copper mercury gallium telluride CuHg₂GaTe₄ (P4̄2m), (1 0 0) facet by r2SCAN+rVV10 → surface formation energy 0.47 J/m^2
PdGa₃ intermetallic (P4₂/mnm) by r2SCAN meta-GGA → hyperbolic bandwidth 0.00 eV, CIE 1976 a,b chroma 4, CIE L* 83, a* (+ red, − green) -4, yellowness (b*) -2, smallest principal plasma frequency ħω_p 3.84 eV
K₂TaSbO₆ (R3) by DD-RSH-CAM with spin-orbit coupling → calculated DD-RSH-CAM direct–fundamental gap difference Eg,dir − Eg 0.00 eV
LiAg₃Si₂P₄ (C2) by r2SCAN meta-GGA → E_f -0.24 eV atom⁻¹
calcium hafnium oxide Ca₂HfO₄ (Pbam), (1 1 0) facet by r2SCAN meta-GGA → surface formation energy 1.29 J/m^2
bismuth aluminum selenide BiAl₂Se₄ (P4/nnc) by r2SCAN+rVV10 → E_f -0.85 eV atom⁻¹
rubidium lithium bromide Rb₃LiBr₄ (R3̄c), element: Li by the Bethe-Salpeter equation for an X-ray absorption spectrum (on r2SCAN's bands) → Li K-edge XANES first-peak cross section (BSE) 7.50 Mb
La2PdThO6 (P4/mmm) by r2SCAN meta-GGA → bulk elastic modulus 154 GPa
silver cadmium indium sulfide AgCdInS₃ (Cm) by strained cells' levels (r2SCAN, without spin-orbit coupling) → deformation potential constant E1 for electrons 4.1 eV
Ni7O10 (P2/m), temperature: 300 by Boltzmann equation in r2SCAN+U → r2SCAN+U average phonon linewidth-to-frequency ratio at 300 K 0.9 %, coherence fraction κC/κL at 300 K (r2SCAN+U, BTE) 2.85 %
LaBi3Te6 (C2/m) by HSE06 hybrid DFT → magnetic moment per atom 0.00 μB per atom
calcium lanthanum bismuth telluride Ca₃LaBiTe₃ (P4/mmm) by r2SCAN meta-GGA → D_calc 5.21 g cm⁻³, energy above the lowest-energy combination of other phases 56 meV atom⁻¹, cohesive energy per atom 4.13 eV atom⁻¹
bismuth indium sulfide Bi₃InS₆ (R3m), (0001) facet by r2SCAN+rVV10 → surface formation energy 0.14 J/m^2
titanium tantalum vanadium oxide TiTaVO₆ (I4₁md) by r2SCAN+U → magnetic moment per atom 0.00 μB per atom
lithium manganese telluride LiMn₂Te₃ (R3m) by r2SCAN meta-GGA → calculated energy gap 0.00 eV
PS2 (P-3m1) by optB86b-vdW → atomic volume 18.1 A^3/atom